DFT results

With rev-vdW-DF2, we obtain for the reaction NbH3(Cp)* → NbH2(Cp)* + H* on Si-terminated NbSi2(10-12) (remark: the surface itself rearranges) a length of the breaking Nb-H bond in the transition state of 2.59 Å, a magnitude of the TS imaginary frequency with the slab atoms held fixed of 668 1/cm, a Bader charge on the adsorbate in the transition state (net) of -0.48 e and a zero-point energy correction to the forward activation energy of -0.06 eV.